Calculated properties

formula	symmetry	case	theory	remark	result	measured
WMoO2S2	P-6m2	neutral Mo vacancy, 24-atom cell, from the pure elements	PET-OMAD-S (machine-learned potential)	doubtful: it includes the strain energy of another functional's geometry	E_f 4.88 eV	-
(0 1 0)-oriented triclinic ruthenium tetraphosphide surface	-	13.2 Å film	r2SCAN meta-GGA	doubtful: it includes the strain energy of another functional's geometry	surface formation energy 1.75 J/m^2	-
Pb3SnO4	I4mm	-	rVV10	-	unit-cell parameter a 5.693 Å; unit-cell parameter c 9.994 Å; crystal density 8.247 g/cm³; average nearest-neighbor distance ⟨dNN⟩ 2.288 Å; average layer-to-layer distance 4.997 Å	-
Sb4SeSTe4	Pm	-	HSEsol	-	calculated Eg 0.57 eV	-
FeB-type manganese monoboride	-	-	DFT (PBEsol)	-	magnetic moment per atom 0.89 μB/atom	saturation moment per atom = 0.96 μB (0 K)
PdIrTi2Si4	Pm	-	DFT (PBEsol)	-	density of states within about 0.4 eV of the Fermi energy 0.473 states/eV per atom	-
(1 0 0)-oriented MoGeSi surface	Pmn2_1	5.0 Å film	DFT-LDA	-	average nearest-neighbor distance ⟨dNN⟩ 2.485 Å; film thickness t from the outermost nuclear positions 3.604 Å; minimum nearest-neighbour distance 2.444 Å	-
In3P2Sb	I-4m2	neutral indium monovacancy (V_In) (next to 2 P and 2 Sb), 30-atom cell, from the pure elements	DFT (PBEsol)	-	E_f 2.21 eV	-
hexagonal germanium oxide	-	substitutional nitrogen impurity at the oxygen site (N_O), 1 in 18	BLYP	doubtful: it includes the strain energy of another functional's geometry	substitution energy E_sub 4.61 eV	-
Mo3Nb3C5N	P31m	-	r2SCAN meta-GGA	-	density of states within about 0.4 eV of the Fermi energy 0.459 states/eV per atom	-
KLaHf2O6	I-42m	(100) surface, 8.5 Å film	DFT (PBEsol)	-	electron affinity χ 2.29 eV	-
TiRb4Se4	P-43m	neutral titanium monovacancy (V_Ti), 36-atom cell	DFT (PBE)	-	calculated largest gap near EF 2.231 eV; calculated occupied-unoccupied gap 0.000 eV	-
Bi2Sb2Se3Te3	-	2D sheet	HSE06@PBE	-	ionization energy 5.49 eV	-
Ge2Si3	R3m	neutral Li interstitial, 40-atom cell, Si-rich	DFT (PBE)	-	E_f 0.30 eV	-
(1 1 1)-oriented fluorite-type cobalt disilicide surface	-	12.2 Å film	DFT-LDA	-	density of states within about 0.2 eV of the Fermi energy 0.509 states/eV per atom	-
PtPdSi2	Pmc21	-	DFT (PBE)	-	bulk modulus K 162 GPa	-
carborundum	Imm2	neutral antisite carbon on the silicon sublattice (C_Si) (site 1 of 3), 30-atom cell	GFN1-xTB (tight binding)	-	density of states within about 0.4 eV of the Fermi energy 0.078 states/eV per atom	-
HfTa2C3	P-3m1	-	MACE-MPA-0 (machine-learned potential)	-	heat of formation -0.82 eV per atom	-
(0 0 1)-oriented PtCo surface	C2/m	4.4 Å film	MEAM (force field)	-	surface formation energy 2.39 J/m^2	-
(1 1 0)-oriented zinc-blende aluminium phosphide surface	F-43m	5.8 Å film	DFT (PBEsol)	-	ionization energy 5.59 eV	-
W3MoSe8	Pmm2	S substituting for Se (site 3 of 4), 1 in 16	r²SCAN+rVV10	-	calculated largest gap near EF 0.912 eV; calculated occupied-unoccupied gap 0.912 eV	-
AgNb3	P2/m	neutral niobium monovacancy (V_Nb) (site 1 of 2), 32-atom cell	DFT (PBEsol)	-	density of states within about 0.4 eV of the Fermi energy 0.858 states/eV per atom	-
(11-20)-oriented Sn2GeSeTe2 surface	P3m1	4.3 Å film	HSEsol	-	calculated smallest valence-to-conduction band gap at the same k-point 1.493 eV	-
HAlO2	Cmc21	sheet, 2 layers	PBE+D3(BJ)	-	electron affinity χ 1.26 eV	-